r²SCAN gives Nb-site Co in L12 NbRu3 in Pm-3m, #221 (1 in 8) a lattice parameter a of 3.857 angstrom, an average distance from the impurity site to the 12 nearest atoms of 2.645 angstrom and a change in cell volume per atom of -1.131 %. PBEsol gives a (0001) film of Fe (about 8 Å thick, with Ag for the outermost Fe) a height difference Δz between the highest and lowest atoms of 6.694 angstrom and a minimum distance d_min from a substitution site to any atom in the rest of the slab of 2.813 angstrom. r2SCAN+D3(BJ) gives S-site Cl (site 3 of 7) in P2 S7 in P-1, #2 (1 in 28) a net spin magnetic moment per cell of 1 Bohr magnetons and a maximum local spin moment of 0.354 Bohr magnetons. PET-MAD-S 1.6 (machine-learned potential) gives neutral He at an interstitial site in As1 Sr1 in P-6m2, #187 (32-atom cell, As-rich) a ΔE_f of 0.5 eV.